We ran ωB97X-D3(BJ) on the pre-reaction complex of the gas-phase protolysis Rh(CH3O)Cl2 + CH3OH → Rh(CH3O)2Cl + HCl (in the singlet electronic state) and found that its Rh–Cl distance (bond broken in the reaction) is 2.20 Å, its Rh-Cl MBO (bond broken on reaction) is 0.99, its H–O distance (bond broken in the reaction) is 0.97 Å, its H-O MBO (bond broken on reaction) is 0.92, its Rh-O bond distance (bond that forms during the reaction) is 2.15 Å and its MBO(Rh–O) for the bond formed during the reaction is 0.33.
When an O atom (bonded to 2 In and 2 Zn; 3.10 Å from the defect) at interstitial H (charge +1; as a hydroxyl; nearest metals Zn at 2.5 Å, Zn at 2.6 Å, Zn at 2.6 Å, Zn at 2.7 Å and Zn at 2.9 Å) in amorphous In-Zn mixed oxide with a molar In-to-Zn ratio of 1:2 is calculated with r2SCAN (remark: such values missed their lab check; a learned potential made the glass), the C_Q (e²qQ/h) of ¹⁷O is 1.50 MHz and the quadrupolar asymmetry is 0.80.
When a single Cr adatom at a type-A step edge (square microfacet) of Pd(111) is calculated with transition-state theory on PBEsol (remark: the same calculation in r2SCAN+rVV10 missed its lab check on barriers), the interlayer mass-transport rate per path, hopping mechanism, downward, at 25 °C is 80 s⁻¹, the interlayer mass-transport rate per path, hopping mechanism, downward, at 100 °C is 10000 s⁻¹, the interlayer mass-transport rate per path, hopping mechanism, downward, at 250 °C is 2.6e+06 s⁻¹ and the interlayer mass-transport rate per path, hopping mechanism, downward, at 400 °C is 5.5e+07 s⁻¹.
We ran HSE06 ΔSCF on r²SCAN+rVV10 geometries on a surface O atom (bonded to 2 Hf, and to Al of the adsorbate; 0.1 Å above the adsorbate-free surface's top heavy atom; one of 2 alike) beside reacted AlMe2(OiPr) (split into C4H10AlO (on Hf and O) and CH3 (on Hf)) on bare monoclinic HfO2(001) (coverage 0.95 per nm²) (remark: its lab check passed, but had no case like this; the surface is metastable, as it has a lower form; other products may be lower) and found that its O 1s binding energy (referenced to the vacuum level of the adsorbate-free surface, calibrated to one measured line) is 536.12 eV and its O 1s core-level shift with respect to the substrate line is 0.07 eV.